a free-standing (100) film of 6 cation layers cut from non-polar orthorhombic (Pbcn) Hf0.5Zr0.5O2, indexed on a 4.9 × 5.7 × 5.2 Å cell, Hf and Zr in alternate planes, in-plane lattice relaxed, with areas as cut, bare by r²SCAN+rVV10 (remark: not checked against measurements) → separation of cation layers 1 and 2 (layer 1 outermost, mean of the two faces) 2.402 Å, separation of cation layers 2 and 3 (layer 1 outermost, mean of the two faces) 2.410 Å, separation of cation layers 3 and 4 (layer 1 outermost, mean of the two faces) 2.409 Å